Computed values

Within hybrid DFT (HSE06), kotulskite (PdTe) [P63/mmc] is found to have a DOS within ~0.2 eV of E$_{F}$ of 0.358 states/eV per atom and a mean Fermi velocity ⟨v$_{F}$⟩ of 7.253 10⁵ m/s.
Within TASK, Nb$_{4}$Co$_{3}$Ni$_{3}$Cu$_{2}$ [Pm] ((001) biaxial strain, ε = +1.6%) is found to have a DOS within ~0.4 eV of E$_{F}$ of 1.183 states/eV per atom.